Crystal & Space group & System & Functional & Remark & Highest-frequency Γ mode without LO–TO splitting [cm⁻¹] & experiment \\
\hline
CdHg$_3$Te$_4$ & No. 115 & in the unit cell of MgHg$_3$Te$_4$ & PBEsol+D3(BJ) & without LO-TO splitting & 159 & - \\
Cs2Ge2O3 & R-3m & - & DFT (PBEsol) & without LO-TO splitting & 622 & - \\
ZrS$_3$ (zirconium trisulphide) & No. 11 & uniaxial [100] strain of +1% & GFN1-xTB (tight binding) & doubtful: it relaxed to a cell whose proportions differ from the given one's by over 8%; without LO-TO splitting & 487 & unstrained ZrS3 (P21/m): highest zone-centre phonon 530 cm⁻¹ (298 K, Ag mode, Raman) \\
SnSi$_6$C & No. 156 & at 15 GPa & hybrid DFT (HSE06) & without LO-TO splitting & 670 & - \\